With ωB97M-V//r2SCAN+rVV10 with a CCSD(T) cluster correction, we obtain for the reaction SiH4(g) + Cl* → H* + SiH3Cl(g) (exchange with a surface group; the two bonds swap partners) at a surface Sn atom next to Ge on Cl-terminated Ge(001)-(2×1) (periodic surface cell, 2.56 nm²) (remark: not checked against measurements) an activation energy with respect to the adsorbed reactant of 1.49 eV, an ETS − E(separated reactants) of 1.27 eV, a reverse barrier height with respect to the products in their adsorbed state of 1.62 eV and an overall barrier height, largest energy difference between any state and a later, higher one, counting desorption of 1.49 eV.
Calculations on an ordered monolayer of the alkyne C10H18 (R-C≡CH → RCC* + ½ H2, R = octyl) on (110) face of bare molybdenum (molecules packed at 3.58 per nm², 1 to a cell) with rev-vdW-DF2 (remark: this kind of calculation missed its lab check) yield a ML thickness (top atom of uncoated substrate to top atom of film, leaving out H) of 8.6 Å.
Calculations on a silicon–hydrogen defect pair (Si_C–Hᵢ) in 4H-silicon carbide in #186 (4H polytype, charge 0, spin 1/2, on the hexagonal site of C, about Cs symmetry, nucleus: C with 4 Si at 1.87 to 1.89 Å, 3.61 Å from the atom with the most spin) with HSE06 (remark: this charge is never the stable one) yield a carbon-13 contact hyperfine coupling of 40.6 MHz, a dipolar part of the ¹³C hyperfine interaction, (A∥ − A_iso)/2 of 4.07 MHz, a net unpaired spin inside the atomic Voronoi polyhedron of 0.044 electrons, a s-projected spin magnetization within the atom's PAW sphere of 0.006 electrons and a p-orbital spin population in the atom's PAW sphere of 0.022 electrons.
With TASK on r2SCAN geometries, we obtain for Si3Ge (P-4m2) with B on 0.694% of the Si sites (2.5×10²⁰ cm⁻³) (ordered alloy, periodic array of neutral dopants, site beside 4 Si, at the undoped r2SCAN lattice, site symmetry -42m, no spin-orbit coupling) (remark: not checked against measurements; another form is close in energy, and other methods may prefer it) a Fermi level penetration into the valence band (rigid bands of the pure host, same hole density) of 0.164 eV and a rigid-band density of states at the Fermi level of the undoped host at the same hole concentration of 2.6e+21 per eV per cm³.
Calculations on initially bare α-Al2O3(0001), after replacing 0.7 O per nm² by 2 F each (1.37 nm² cell) with r2SCAN+rVV10 (remark: from a provisional projection) yield a mean F-Al ICOHP for added F bonded to 1 Al of -7.74 eV and an ICOBI-derived mean bond order of F–Al bonds formed by added F having 1 Al in the first coordination shell of 0.66.
Calculations on [MoO₃(C₆H₄NO₂)(H₂O)]⁻(aq) (distorted octahedral, singlet, ligand bound by 1 carboxyl O and 1 ring N; ligand, in any protonation state: picolinate) with B3LYP-D4/C-PCM with no outer waters yield a largest harmonic vibrational wave number ν̃ of 3833 cm⁻¹.
Calculations on an adlayer of cod on Al/Ir-terminated IrAl(110) (1.79 nm² cell, cod: 1,5-cyclooctadiene) with RPBE//rev-vdW-DF2 (remark: not checked against measurements; a forced packing, past saturation) yield an average binding energy per adsorbate at 3.9 per nm², with negative meaning bound of 1.42 eV and an average binding energy per adsorbate at 4.5 per nm², with negative meaning bound of 2.75 eV.
With ωB97M-V/SMD//B3LYP-D4, we obtain for the first transition state in the aqueous cleavage of the In-N bond of [In(OH)3-NH2]⁻ (a cluster model of InN in an alkali) by HF2⁻ (3 further explicit waters, etchant at 1 mol/L, a path on which the metal first binds the new group; at this point: In-F forms) (remark: continuum solvation is poor at so high a charge) a bond order (Wiberg) of the In–N linkage to the departing fragment of 0.40, a q_IAO(central In) of 1.58 e, a q_IAO(leaving N) of -0.83 e and a bond order (Wiberg) of the nascent In–F bond of 0.09.
With PBE0-D3(BJ)//ωB97X-D3(BJ), we obtain for I-atom loss on electron ionization of gaseous MnI(CO) (products: Mn(CO)⁺ + I + 2 e⁻) (remark: not checked against measurements) a 0 K thermochemical limit for the reaction of 9.87 eV.
With RPBE, we obtain for O interstitial at the asymmetric Σ75 (3 4̄ 0)/(2 1̄1 10) grain boundary in fcc Ir (misorientation 52.2°) (site ranked 16 of 132 by stability with a machine-learned interatomic potential (1 = most stable), 0.9 solute atoms/nm²) (remark: not checked against measurements) a solute segregation energy with respect to the most stable solute site in bulk Ir (negative for attraction) of -1.25 eV.
With ωB97M-V/SMD//B3LYP-D4, we obtain for the aqueous cleavage of the Si-O bond of Si(OH)2-O in the ring Si(OH)2O(SiH2O) (a cluster model of strained SiO2) by water (pure water, 3 explicit water molecules added, via the associative pathway) (remark: this method missed its lab check; the change with temperature is unreliable) a Gibbs free energy barrier at 80 °C (largest rise from the reactants or any preceding minimum) of 41.5 kJ mol⁻¹, a common logarithm of the transition-state theory (TST) rate per bond per second in pure water at 80 °C of 6.7, a Gibbs free energy barrier at 160 °C (largest rise from the reactants or any preceding minimum) of 56.5 kJ mol⁻¹ and a common logarithm of the transition-state theory (TST) rate per bond per second in pure water at 160 °C of 6.1.
Calculations on the reaction SiHCl3 → SiHCl2* + Cl* (opening one of the surface's Si-Si bonds) on Cl-capped silicon (100)-(2×1) surface, one Cl on each atom of the dimers (1.18 nm² surface unit cell, gas-phase pressure of 10 Pa) with transition-state theory on HSE06-D3(BJ)//r2SCAN+rVV10 (remark: r2SCAN+rVV10 missed its lab check on sticking probabilities; a higher saddle may lie on the way; an unconfirmed saddle; with estimated vibrations) yield a log10 of the surface reaction rate constant relative to the adsorbed state, k in s⁻¹, T = 250 °C of -20.2.